Relaxed structures from a DFT study of BCl3 adsorbed on α-quartz SiO2(10-10) with 7.6 vicinal silanols per nm²

They can include metastable forms and reference structures, such as a clean host or a free molecule. Learned potentials proposed many of the starting structures, and made any amorphous part.

A slab (BCl3H20O70Si30), relaxed in r2SCAN+rVV10 with the first 50 atoms held:
124
Lattice="11.1211 0 0 0.9374 11.7659 0 0 0 30" pbc="T T F"
O 2.27 1.44 5
O 9.13 3.794 5
O 4.869 6.147 5
O 11.729 8.5 5
O 7.468 10.853 5
H 1.326 1.627 5.058
H 8.186 3.98 5.058
H 3.925 6.333 5.058
H 10.785 8.686 5.058
H 6.524 11.04 5.058
H 9.507 0.821 5.15
H 5.245 3.174 5.15
H 0.985 5.527 5.15
H 7.845 7.88 5.15
H 3.584 10.234 5.15
O 10.154 1.363 5.607
O 5.894 3.716 5.607
O 1.633 6.069 5.607
O 8.493 8.422 5.607
O 4.232 10.776 5.607
Si 2.844 0.477 6.166
Si 9.704 2.83 6.166
Si 5.443 5.183 6.166
Si 1.182 7.536 6.166
Si 8.042 9.889 6.166
O 4.239 1.069 6.729
O 11.099 3.422 6.729
O 6.838 5.776 6.729
O 2.577 8.129 6.729
O 9.437 10.482 6.729
O 1.736 0.404 7.335
O 8.596 2.757 7.335
O 4.335 5.111 7.335
O 11.195 7.464 7.335
O 6.935 9.817 7.335
O 6.589 1.14 7.897
O 2.328 3.493 7.897
O 9.188 5.846 7.897
O 4.928 8.199 7.897
O 11.788 10.553 7.897
Si 5.005 1.33 8.123
Si 0.744 3.684 8.123
Si 7.604 6.037 8.123
Si 3.343 8.39 8.123
Si 10.203 10.743 8.123
Si 8.002 1.723 8.425
Si 3.741 4.076 8.425
Si 10.601 6.429 8.425
Si 6.34 8.782 8.425
Si 2.079 11.135 8.425
O 4.743 2.835 8.649
O 9.006 0.482 8.654
O 0.485 5.19 8.651
O 7.342 7.542 8.657
O 3.083 9.895 8.652
O 4.461 0.289 9.234
O 11.306 2.629 9.205
O 7.042 4.982 9.21
O 2.816 7.347 9.243
O 9.617 9.684 9.188
O 0.956 0.156 9.819
O 7.798 2.5 9.818
O 3.551 4.859 9.821
O 10.399 7.212 9.815
O 6.125 9.572 9.82
Si 0.651 1.64 10.386
Si 7.502 3.983 10.389
Si 3.257 6.332 10.422
Si 10.074 8.694 10.372
Si 5.842 11.05 10.412
O 2.014 2.222 11.046
O 8.859 4.558 11.049
O 11.421 9.3 11.026
O 4.621 6.879 11.113
O 7.179 11.6 11.13
O 8.866 8.594 11.429
O 10.573 1.553 11.451
O 6.301 3.881 11.458
O 2.054 6.218 11.487
O 4.597 10.967 11.461
O 11.207 4.607 12.247
O 2.629 9.291 12.215
O 4.348 2.304 12.281
O 6.954 7.027 12.343
O 9.559 11.743 12.27
Si 2.768 2.544 12.431
Si 9.632 4.872 12.431
Si 1.047 9.584 12.424
Si 7.038 0.182 12.497
Si 5.37 7.249 12.494
Si 4.05 9.945 12.575
Si 10.067 0.603 12.663
Si 5.786 2.952 12.681
Si 1.5 5.285 12.697
Si 8.416 7.652 12.67
O 9.435 6.417 12.837
O 0.912 11.134 12.84
O 6.793 1.715 12.923
O 2.509 4.039 12.938
O 5.137 8.812 12.859
O 2.247 1.474 13.582
O 9.08 3.9 13.626
O 11.598 8.61 13.594
O 4.799 6.319 13.705
O 7.507 10.932 13.676
H 2.682 0.133 13.802
H 10.7 8.732 13.94
O 3.902 10.895 13.949
O 10.143 1.431 14.042
H 9.743 2.323 14.034
O 5.82 3.809 14.043
H 8.194 4.045 13.985
H 5.397 4.69 14.043
H 1.099 7.016 14.04
O 8.56 8.496 14.036
H 8.158 9.391 14.032
H 1.419 1.615 14.068
O 1.434 6.101 14.072
H 4.253 6.766 14.369
H 6.85 11.142 14.364
B 3.852 10.49 15.436
Cl 3.341 8.715 15.53
Cl 5.56 10.748 16.105
Cl 2.628 11.567 16.241

A slab (BCl3H20O70Si30), relaxed in r2SCAN+rVV10 with the first 50 atoms held:
124
Lattice="11.1211 0 0 0.9374 11.7659 0 0 0 30" pbc="T T F"
O 2.27 1.44 5
O 9.13 3.794 5
O 4.869 6.147 5
O 11.729 8.5 5
O 7.468 10.853 5
H 1.326 1.627 5.058
H 8.186 3.98 5.058
H 3.925 6.333 5.058
H 10.785 8.686 5.058
H 6.524 11.04 5.058
H 9.507 0.821 5.15
H 5.245 3.174 5.15
H 0.985 5.527 5.15
H 7.845 7.88 5.15
H 3.584 10.234 5.15
O 10.154 1.363 5.607
O 5.894 3.716 5.607
O 1.633 6.069 5.607
O 8.493 8.422 5.607
O 4.232 10.776 5.607
Si 2.844 0.477 6.166
Si 9.704 2.83 6.166
Si 5.443 5.183 6.166
Si 1.182 7.536 6.166
Si 8.042 9.889 6.166
O 4.239 1.069 6.729
O 11.099 3.422 6.729
O 6.838 5.776 6.729
O 2.577 8.129 6.729
O 9.437 10.482 6.729
O 1.736 0.404 7.335
O 8.596 2.757 7.335
O 4.335 5.111 7.335
O 11.195 7.464 7.335
O 6.935 9.817 7.335
O 6.589 1.14 7.897
O 2.328 3.493 7.897
O 9.188 5.846 7.897
O 4.928 8.199 7.897
O 11.788 10.553 7.897
Si 5.005 1.33 8.123
Si 0.744 3.684 8.123
Si 7.604 6.037 8.123
Si 3.343 8.39 8.123
Si 10.203 10.743 8.123
Si 8.002 1.723 8.425
Si 3.741 4.076 8.425
Si 10.601 6.429 8.425
Si 6.34 8.782 8.425
Si 2.079 11.135 8.425
O 9.007 0.483 8.65
O 4.741 2.834 8.651
O 0.484 5.189 8.652
O 7.343 7.543 8.654
O 3.085 9.896 8.652
O 4.476 0.286 9.234
O 11.313 2.628 9.206
O 7.035 4.981 9.202
O 2.79 7.341 9.225
O 9.645 9.695 9.22
O 0.956 0.154 9.82
O 7.796 2.504 9.816
O 3.536 4.855 9.819
O 10.38 7.208 9.817
O 6.138 9.571 9.822
Si 0.653 1.639 10.386
Si 7.487 3.986 10.386
Si 3.227 6.33 10.407
Si 10.092 8.688 10.399
Si 5.906 11.062 10.403
O 11.475 9.236 11.038
O 2.013 2.206 11.063
O 8.832 4.559 11.064
O 4.582 6.896 11.083
O 7.275 11.604 11.069
O 10.56 1.557 11.437
O 6.269 3.878 11.437
O 2.028 6.206 11.476
O 8.923 8.62 11.5
O 4.706 11.014 11.499
O 6.966 6.975 12.148
O 2.715 9.345 12.123
O 11.181 4.596 12.23
O 4.347 2.303 12.313
O 9.593 11.735 12.333
Si 2.765 2.532 12.45
Si 9.609 4.868 12.445
Si 5.407 7.232 12.426
Si 1.135 9.607 12.386
Si 7.064 0.186 12.476
Si 4.133 9.953 12.557
Si 10.106 0.607 12.666
Si 5.793 2.952 12.676
Si 1.472 5.268 12.681
Si 8.373 7.629 12.667
O 5.193 8.792 12.832
O 0.982 11.155 12.801
O 6.814 1.722 12.891
O 2.485 4.03 12.943
O 9.402 6.404 12.875
O 2.255 1.458 13.603
O 9.084 3.869 13.633
O 11.669 8.678 13.593
O 7.425 10.952 13.622
O 4.881 6.307 13.664
H 2.708 0.114 13.808
O 3.935 10.875 13.95
O 10.239 1.437 14.043
H 1.392 1.567 14.038
H 9.819 2.321 14.047
O 5.865 3.806 14.039
H 8.197 3.996 13.997
H 5.466 4.699 14.03
O 1.381 6.1 14.047
H 1.033 7.007 13.969
H 7.915 9.32 14.022
O 8.211 8.392 14.063
H 4.372 6.766 14.347
H 6.867 11.238 14.361
H 11.72 9.058 14.478
B 3.847 10.448 15.422
Cl 3.339 8.658 15.467
Cl 5.514 10.708 16.158
Cl 2.558 11.478 16.2

A slab (BCl3H20O70Si30), relaxed in r2SCAN+rVV10 with the first 50 atoms held:
124
Lattice="11.1211 0 0 0.9374 11.7659 0 0 0 30" pbc="T T F"
O 2.27 1.44 5
O 9.13 3.794 5
O 4.869 6.147 5
O 11.729 8.5 5
O 7.468 10.853 5
H 1.326 1.627 5.058
H 8.186 3.98 5.058
H 3.925 6.333 5.058
H 10.785 8.686 5.058
H 6.524 11.04 5.058
H 9.507 0.821 5.15
H 5.245 3.174 5.15
H 0.985 5.527 5.15
H 7.845 7.88 5.15
H 3.584 10.234 5.15
O 10.154 1.363 5.607
O 5.894 3.716 5.607
O 1.633 6.069 5.607
O 8.493 8.422 5.607
O 4.232 10.776 5.607
Si 2.844 0.477 6.166
Si 9.704 2.83 6.166
Si 5.443 5.183 6.166
Si 1.182 7.536 6.166
Si 8.042 9.889 6.166
O 4.239 1.069 6.729
O 11.099 3.422 6.729
O 6.838 5.776 6.729
O 2.577 8.129 6.729
O 9.437 10.482 6.729
O 1.736 0.404 7.335
O 8.596 2.757 7.335
O 4.335 5.111 7.335
O 11.195 7.464 7.335
O 6.935 9.817 7.335
O 6.589 1.14 7.897
O 2.328 3.493 7.897
O 9.188 5.846 7.897
O 4.928 8.199 7.897
O 11.788 10.553 7.897
Si 5.005 1.33 8.123
Si 0.744 3.684 8.123
Si 7.604 6.037 8.123
Si 3.343 8.39 8.123
Si 10.203 10.743 8.123
Si 8.002 1.723 8.425
Si 3.741 4.076 8.425
Si 10.601 6.429 8.425
Si 6.34 8.782 8.425
Si 2.079 11.135 8.425
O 9.005 0.483 8.651
O 4.744 2.835 8.652
O 0.483 5.189 8.651
O 7.344 7.542 8.653
O 3.082 9.895 8.652
O 4.442 0.281 9.214
O 11.316 2.639 9.225
O 7.041 4.987 9.212
O 2.788 7.343 9.219
O 9.651 9.696 9.219
O 0.942 0.155 9.818
O 7.803 2.509 9.817
O 3.54 4.861 9.818
O 10.405 7.216 9.817
O 6.135 9.566 9.817
Si 0.61 1.623 10.408
Si 7.466 3.98 10.395
Si 3.2 6.329 10.402
Si 10.067 8.685 10.403
Si 5.792 11.035 10.398
O 1.939 2.189 11.143
O 8.793 4.564 11.117
O 4.521 6.899 11.146
O 11.387 9.256 11.148
O 7.113 11.612 11.133
O 10.479 1.501 11.417
O 6.216 3.859 11.406
O 1.936 6.207 11.398
O 8.805 8.563 11.401
O 4.534 10.908 11.401
O 9.474 11.69 12.345
O 4.29 2.305 12.381
O 11.13 4.637 12.377
O 6.883 7.004 12.374
O 2.612 9.355 12.398
Si 6.955 0.186 12.504
Si 2.703 2.549 12.519
Si 9.544 4.901 12.506
Si 5.297 7.252 12.517
Si 1.025 9.607 12.53
Si 9.979 0.605 12.673
Si 5.747 2.961 12.672
Si 1.458 5.31 12.659
Si 8.335 7.671 12.669
Si 4.067 10.022 12.677
O 6.778 1.741 12.884
O 2.501 4.104 12.887
O 9.373 6.456 12.886
O 5.103 8.804 12.894
O 11.953 11.158 12.913
O 2.163 1.594 13.73
O 8.962 3.949 13.7
O 4.765 6.291 13.728
O 11.592 8.644 13.732
O 7.343 11 13.715
H 2.837 0.025 14.024
O 10.037 1.488 14.02
H 9.612 2.37 13.998
O 5.887 3.848 14.015
H 8.031 4.03 13.964
H 5.458 4.729 14.018
O 1.575 6.203 14.004
H 3.843 6.352 14.019
H 1.146 7.086 14.008
O 8.463 8.556 14.013
H 10.661 8.71 13.998
H 8.034 9.437 14.017
O 4.206 10.912 14.016
H 6.413 11.069 13.985
H 1.277 1.744 14.09
Cl 0.403 3.758 15.955
Cl 3.327 4.432 16.249
B 1.653 4.875 16.453
Cl 1.224 6.35 17.267
